Computed values

Compound	Space group	System	Theory	Remark	Result
Ga3Al3PAs5	Pm	neutral Al interstitial, 24-atom cell, from the pure elements	PBEsol+D3	doubtful: it includes the strain energy of another functional's geometry	E$_f$ 2.42 eV
zincblende magnesium telluride	-	substitutional Sn on the Te site, sublattice concentration 1/27	HSE06 hybrid DFT	-	net magnetic moment of the simulation cell (spin only) 2 Bohr magnetons; largest single-site spin moment (m$_{max}$) 0.588 Bohr magnetons
TaVB$_3$	No. 63	-	HSE06 hybrid DFT	-	calculated energy band gap 0.00 eV
Sc$_2$Pt$_2$Se$_7$	No. 227	-	vdW-DF	doubtful: it includes the strain energy of another functional's geometry	formation energy per atom -0.81 eV/atom
VPt3Te8	P-3m1	Hf substituting for Pt (site 2 of 2), 1 in 9	PBEsol+DMFT	-	largest long-lived d-shell local moment in the paramagnetic state 2.394 Bohr magnetons; maximum equal-time d-shell moment 2.758 Bohr magnetons
CoPdCuSn (11-20) surface	No. 156	7.8 Å thick layer	HSE06 hybrid DFT	-	density of electronic states g(E) within roughly 0.2 eV on either side of the Fermi level 0.309 states/eV per atom; DOS spin polarization near E$_F$ 10.99 %; largest single-site spin moment (m$_{max}$) 2.062 Bohr magnetons
Y$_5$AgZn$_2$	No. 69	substitutional Cd on the Zn site, sublattice concentration 1/8	r2SCAN meta-GGA	-	substitution energy 0.23 eV
CuSnSbSe$_3$	No. 11	neutral Sb antisite on the Se site (next to 3 Cu), 24-atom simulation cell	r2SCAN meta-GGA	-	average outward displacement of the defect's nearest neighbors 0.024 Å; largest displacement of a host atom 0.498 Å
Ta$_4$Mn (110) surface	No. 87	15.3 Å thick layer	MGGAC	-	density of electronic states g(E) within roughly 0.2 eV on either side of the Fermi level 0.706 states/eV per atom
Sc$_8$C$_3$O	No. 166	substitutional W on the Sc site (next to 3 C), sublattice concentration 1/16	DFT-LDA	doubtful: it includes the strain energy of another functional's geometry	substitution energy 0.39 eV
PtSeTe (010) surface	No. 11	5.9 Å thick layer	LDA+SOC	-	density of electronic states g(E) within roughly 0.2 eV on either side of the Fermi level 0.510 states/eV per atom
In$_5$AlP$_5$As	No. 8	neutral Al antisite on the In site (site 5 of 5), 36-atom cell, μ$_i$ = μ$_i$(pure element)	SevenNet-l3i5 (machine-learned potential)	-	E$_f$ -0.63 eV